First-principles data

La2Pd6GaB in Pmmn by r2SCAN => interband ε_2 at 0.5 eV 71, interband ε_2 at 0.75 eV 52, interband ε_2 at 1 eV 31, interband ε_2 at 1.25 eV 22, interband ε_2 at 1.5 eV 18, interband ε_2 at 2 eV 16
LiGdO2 in Pnma by r2SCAN => a-axis hole mass m_h,a 3.9 m0, hole effective mass along b 4.1 m0, effective hole mass along the crystallographic c axis 8.6 m0